DFT results

zirconium(IV) sulfide (ZrS2), isolated sheet by GGA-PBEsol → valence band maximum below the vacuum level 6.37 eV
tungsten dioxide (WO2), isolated sheet by r²SCAN → valence band maximum below the vacuum level 6.56 eV